We ran r²SCAN+U on BiFeO<sub>6</sub>Ra<sub>2</sub> (space group Fm-3m) and found that its E(VB) − E(VB−1) in the spin channel of the valence-band maximum is 0.38 eV.
We ran r²SCAN on Gd<sub>2</sub>N<sub>7</sub>P<sub>3</sub> (space group P-42<sub>1</sub>m) and found that its E(VB) − E(VB−1) in the spin channel of the valence-band maximum is 0.03 eV.